First-principles data

At the SOGGA level, CeCs₂I₆ (#164) shows a computed Eg of 0.8 eV. According to r2SCAN+D3(BJ), the (101) surface plane of Br₂Cl₄Rb₂Ti (#139) (thickness t = 11.7 Å) has a computed Eg of 2.1 eV. At the LAK level, Cs2YbCl4 (I4/mmm) (remark: 4f levels left out) shows a computed Eg of 5.6 eV. According to HSE06, the (110) surface plane of AlCuNiZr (#216) (thickness t = 4.3 Å) has a computed Eg of 0.4 eV.